DFT results

r2SCAN on HSE06 geometries gives Al_{Si} in α-quartz SiO2 (charge 0, spin 1/2, about C1 symmetry, nucleus: O with 1 Si at 1.59 Å and 1 Al at 1.69 Å, 2.76 Å from the atom with the most spin) (remark: HSE06, which gave the structure, may spread the hole too far; in a test radical the isotropic part was over 25% off the all-electron value) an isotropic hyperfine parameter a for ¹⁷O of -7.87 MHz and an anisotropic ¹⁷O hyperfine coupling constant b (A∥ = a + 2b) of -13.7 MHz.
PBEsol on HSE06 geometries gives V_{Hf}–V_{O} in baddeleyite-type HfO2 (charge -3, spin 1/2, on the O site with 3 Hf at a mean 2.08 Å, about C1 symmetry, nucleus: O with 4 Hf at 2.15 to 2.23 Å, 2.23 Å from the atom with the most spin) an isotropic hyperfine parameter a for ¹⁷O of -9.46 MHz, an anisotropic ¹⁷O hyperfine coupling constant b (A∥ = a + 2b) of -1.64 MHz and a Voronoi spin population of the atom of 0.013 electrons.
r2SCAN on HSE06 geometries predicts that C_{O} in sapphire (Al2O3) (charge 0, spin 1, about C2 symmetry, nucleus: O with 4 Al at 1.86 to 1.98 Å, 2.74 Å from the atom with the most spin, mean of 2 alike) (remark: in a test radical the isotropic part was over 25% off the all-electron value) has an isotropic hyperfine parameter a for ¹⁷O of -13.1 MHz and an anisotropic ¹⁷O hyperfine coupling constant b (A∥ = a + 2b) of -3.37 MHz.
PBEsol on HSE06 geometries predicts that V_{Ga}–H_{i} in monoclinic InGaZnO4 in P2/m, No. 10 (Ga and Zn ordered in rows, charge -1, spin 1/2, about C1 symmetry, nucleus: O with 1 Ga at 1.89 Å and 1 Zn at 2.00 Å, with the most spin) (remark: this charge is never the stable one) has an isotropic hyperfine parameter a for ¹⁷O of -19.8 MHz, an anisotropic ¹⁷O hyperfine coupling constant b (A∥ = a + 2b) of -70.9 MHz, a ¹⁷O quadrupolar coupling constant C_Q of -6.47 MHz and a Voronoi spin population of the atom of 0.476 electrons.